Simulation summary

clean (111) surface of copper, band of the in-plane vibration of H bonded to three Cu (the higher in wavenumber of 2 such; one mode per cell) at the reacting site after the step aniline → NHPh* + H* (aniline dissociates at a bond to H), 0.9 nm² cell by PBEsol (remark: not checked against measurements; the product may have lower forms) -> infrared intensity (per cell, field normal to the surface) 0.1 km/mol
m-O<sub>2</sub>Zr, vacancy-Mg pair (V<sub>O</sub>–Mg<sub>Zr</sub>), charge -1, spin 1/2, on the O site with 3 Zr at a mean 2.09 Å, about C1 symmetry, nucleus: O with 2 Zr at 2.00 to 2.03 Å and 1 Mg at 2.13 Å, 3.62 Å from the atom with the most spin by HSE06 -> principal ¹⁷O hyperfine value (smallest in size) -8.96 MHz, principal ¹⁷O hyperfine value (middle in size) -8.99 MHz, principal ¹⁷O hyperfine value (largest in size) -14.4 MHz, core-polarization part of the isotropic ¹⁷O hyperfine coupling 1.24 MHz
(010)-oriented monoclinic HfO<sub>2</sub> between two (001)-oriented TiN electrodes with O added at an areal density of 3.7 nm⁻², N atom (bonded to 5 Ti at 2.05 to 2.10 Å; 2.2 Å from the defect's centre; 4.2 Å into the electrode from the electrode's outer plane) at a Ti vacancy (4.2 Å into the electrode from the electrode's outer plane) in a stack by LAK ΔSCF on r2SCAN geometries (remark: atoms' shifts narrowly missed their lab check; one small model of the interface) -> core-level N 1s binding-energy shift (relative to the same atom without the defect) -0.61 eV
Si dangling bond (backed by three O) with Sb in place of the Si near the interface of SiO2 on Si0.5Ge0.5(001) strained to Si, 3.2 Å into the amorphous SiO2 from interface 2 by HSE06 (remark: one site in one model; shallow levels aren't counted) -> stable charge across the gap of Si0.5Ge0.5 0.00 e
zinc selenide ZnSe, N-Li pair (N<sub>Se</sub>–Li<sub>Zn</sub>), charge -1, C3v symmetry, local vibrational mode: the 2nd highest of 3, shared by the defect's N and Li, 2-fold degenerate by HSE06 at r2SCAN's lattice (remark: the cell may be too small) -> harmonic wavenumber (64-site cell, one k-point) 337 cm-1
α-Al2O3 [R-3c], Ga on Al's site next to interstitial O, charge -1, spin 1/2, about C1 symmetry, nucleus: Ga with 6 O at 1.90 to 2.15 Å, part of the defect, 4.08 Å from the atom with the most spin by DD-PBE0 on HSE06 geometries (remark: this charge is never the stable one) -> quadrupole coupling eQVzz/h of ⁶⁹Ga 24.9 MHz, net spin on the atom (in its Voronoi cell) 0.004 electrons
C replacing O near the interface of an amorphous HfO<sub>2</sub> layer on amorphous In<sub>3</sub>GaZn<sub>2</sub>O<sub>8</sub>, 2.5 Å into the amorphous In3GaZn2O8 from interface 1 by TASK (remark: one site in one model; a metastable level in HSE06; the glass itself may hold the carrier; the same calculation in HSE06 missed its lab check) -> transition level above valence band of amorphous In3GaZn2O8 (-1/-2) 1.57 eV
BH<sub>3</sub> adsorbed on Mo(110) with a precoverage of 4.5 N(CH<sub>3</sub>)<sub>2</sub> nm⁻², 1.12 nm² cell by rev-vdW-DF2 (remark: the layer rearranges into a higher form than its reference, and a lower one may exist) -> net Bader charge on the adsorbate -0.76 e, work function change on adsorption 0.07 eV, highest harmonic wavenumber of the adsorbate 2290 cm-1
monoclinic HfO<sub>2</sub> [P2<sub>1</sub>/c, monoclinic], N-Ti pair (N<sub>i</sub>–Ti<sub>Hf</sub>), net spin 1 μB at charge +2 and 0 μB at charge +1 by HISS (remark: a lower electronic state was found; other motions may carry the capture; such barriers missed their lab check, and real ones can be far lower) -> Marcus capture barrier (electron capture at charge +2) 0.36 eV
reactant complex of the gas-phase protolysis Ni(dmap)2 + CH3OH → Ni(CH3O)(dmap) + Hdmap, singlet; Hdmap: 1-dimethylamino-2-propanol, dmap: 1-dimethylamino-2-propoxide by ωB97X-D3(BJ) -> entropy at 298 K and 1 bar relative to the separated reactants -155.5 J/(mol K), total Hirshfeld charge on the first reactant's atoms 0.10 e
α-quartz O<sub>2</sub>Si, S-Ge pair (S<sub>O</sub>–Ge<sub>Si</sub>), charge -1, spin 1/2, about C1 symmetry, nucleus: O with 2 Si at 1.60 to 1.62 Å, 4.24 Å from the atom with the most spin by HSE06 (remark: a lower, rearranged state exists) -> principal ¹⁷O hyperfine value (smallest in size) -5.48 MHz, principal ¹⁷O hyperfine value (middle in size) -5.62 MHz, principal ¹⁷O hyperfine value (largest in size) -8.88 MHz, core-polarization part of the isotropic ¹⁷O hyperfine coupling 0.70 MHz
amorphous multicomponent oxide with In, Ga and Zn cations in a mole ratio of 1:4:1, O atom (bonded to 3 Ga at 1.81 to 2.08 Å), defect-free, quenched sample 4 by r2SCAN with semicore states (remark: such values missed their lab check; a learned potential made the glass) -> quadrupole coupling C_Q of ¹⁷O 5.24 MHz